First-principles data

Q: What does HSE06 give for substitutional Sb complexed with a vacancy in Ge-I (at the measured lattice, charge -1, spin 1, about C3v symmetry, nucleus: Ge with 4 Ge at 2.45 to 2.50 Å, 2.5 Å from the atom with the most spin, mean of 6 alike) (remark: the ground state is unsure; probably depends on the cell's size; the isotropic part lacks core polarization)?
A: The isotropic ⁷³Ge hyperfine constant is -6.37 MHz and the ⁷³Ge axial hyperfine parameter b (defined by A∥ = a + 2b) is -1.51 MHz.

Q: What does DD-PBE0 on HSE06 geometries give for a Hg-on-Ge substitution in rutile GeO2 (charge -1, spin 1/2, about D2h symmetry, nucleus: Ge with 6 O at 1.83 to 1.94 Å, 2.93 Å from the atom with the most spin, mean of 2 alike) (remark: the isotropic part lacks core polarization)?
A: The isotropic ⁷³Ge hyperfine constant is 9.20 MHz and the ⁷³Ge axial hyperfine parameter b (defined by A∥ = a + 2b) is -0.17 MHz.